- InGaZnO<sub>4</sub> (amorphous, low density, 4.75 g/cm³), Ga atom (bonded to 4 O; 3.86 Å from the defect) at an O vacancy (charge +2; the missing O was bonded to 2 In and 1 Zn; nearest metals Zn at 2.4 Å, Zn at 2.8 Å, In at 2.9 Å, Ga at 3.9 Å and Zn at 4.0 Å): r²SCAN (remark: not checked against measurements; a learned potential made the glass; includes a lasting rearrangement of the glass; without the cell's charged background, about 0.2 eV higher per unit of positive charge; with the core hole its sign may differ) initial-state gallium 1s core-electron binding energy minus its mean value in the film without defects 0.41 eV, Ga 1s binding energy shift in the initial-state approximation, relative to the same atom without the defect -0.02 eV